Simulation summary

[r²SCAN] Bi3Sc9C2N (space group P-3m1): formation energy = -0.92 eV per atom
[optB86b-vdW] In2Mg5Sr (space group Immm): density of states within about 0.4 eV of the Fermi level = 0.395 states/eV per atom
[HSE12s] Au6RhZr2 (space group C2/m), (100) surface plane, 12.0 Å thick film (remark: doubtful: it includes the strain energy of another functional's geometry): surface energy = 1.31 J/m²
[GGA-PBEsol] Cd3MgS4 (space group Cm): lattice constant a = 7.092 Å, lattice constant b = 4.097 Å, lattice constant c = 13.55 Å, density = 4.196 g/cm³, mean distance to the nearest neighbour = 2.494 Å, mean distance from Mg to its 4 nearest neighbours = 2.464 Å
[GGA-PBEsol] NbTaV2O8 (space group Immm), neutral vanadium monovacancy, 36-atom cell, μi = μi(pure element): formation energy = 3.13 eV
[r²SCAN] SnGa4Pt3Sr2 (space group P-4m2), neutral gallium monovacancy (site 1 of 3), 30-atom cell, μi = μi(pure element): formation energy = 1.75 eV
[HSE] HfSeTe, neutral Se vacancy (site 2 of 3) in a sheet, 27-atom cell (remark: doubtful): electron affinity = 4.46 eV
[HSE] SnGe7SeTe7 (space group P1), In substituting for Ge (site 4 of 7), 1 in 14: theoretical gap between filled and empty levels = 0.000 eV
[r²SCAN] CoRuTa2Si2 (space group R-3m): formation energy = -0.14 eV per atom
[r2SCAN+rVV10] Mo2WTaSe8 (space group P-6m2), chromium-for-molybdenum substitution, 1 out of 6: substitution energy = 1.20 eV
[PET-OMat-S (machine-learned potential)] CrNbN (space group P4/nmm), (110) surface plane, 4.2 Å thick film: surface energy = 1.66 J/m²
[r²SCAN] BaSr3Zn8Al2Sn6 (space group Fmm2) (remark: doubtful): density of states within about 0.4 eV of the Fermi level = 0.209 states/eV per atom